Simulation summary

Compound  Space group  System  Functional  Remark  Result
MgBi2F8  C2/m  -  GW (G0W0 from HSE06)  -  theoretical smallest direct gap 8.318 eV
SrIrGe2  R-3m  -  MACE-MPA-0 (machine-learned potential)  without LO-TO splitting  highest zone-center phonon 170 cm⁻¹
KCd2InSe4  I-42m  -  HSE06  doubtful: it relaxed to a cell whose proportions differ from the given one's by over 8%  bulk modulus 35 GPa
BaSrSn  P4/nmm  -  r2SCAN  -  density 4.453 g/cm³; mean distance to the nearest neighbour 3.417 Å; lattice constant a 5.443 Å; lattice constant c 8.651 Å; mean distance from the Sr site to its 4 nearest neighbours 3.396 Å
Ba2RuAlO6  Fm-3m  -  HSE12  not the ground state  Poisson's ratio (Hill average) 0.258; longitudinal speed of sound in a polycrystal 6.859 km/s; transverse speed of sound in a polycrystal 3.917 km/s; elastic Debye temperature 564.7 K
CdZn3Se4  P-4m2  -  Stillinger-Weber (force field)  -  lowest optical phonon at the zone centre (negative if imaginary) 63.19 cm⁻¹
CaAsPN4  Cc  -  optB88-vdW  -  hole mass (harmonic mean over directions) 1.661 m_e
Au2Al2SSe3  C2  -  r2SCAN  without LO-TO splitting  highest zone-center phonon 392 cm⁻¹
Ga2BiSbO8  Cmmm  -  PBEsol  doubtful: differences from other cells or methods may come from unequal k-meshes, smearings or other settings  lowest optical phonon at the zone centre (negative if imaginary) 94.26 cm⁻¹
Bi2OS2  Ibam  +3% shear strain between [100] and [001]  PBEsol  -  energy relative to the unstrained cell 1.295 meV/atom; shear stress 0.672 GPa
Co2Fe3  C2/m  +1.2% biaxial strain in the (001) plane  HSE06  -  density of states within about 0.2 eV of the Fermi level 0.249 states/eV per atom; spin polarisation near the Fermi level -7.40 %; largest spin moment on one atom 3.129 μB; energy relative to the unstrained cell 3.718 meV/atom; mean in-plane stress, positive in tension 4.011 GPa
HfTaTi2N4  Pmm2  on the lattice of HfZrTi2N4  r²SCAN+D3(BJ)+SOC  -  density of states within about 0.2 eV of the Fermi level 0.403 states/eV per atom